First-principles data

Task: estimate the revTPSS result for uvarovite garnet Ca₃Cr₂Si₃O₁₂ (remark: in its own antiferromagnetic order).
Answer: net magnetic moment μ 0.0 μB/atom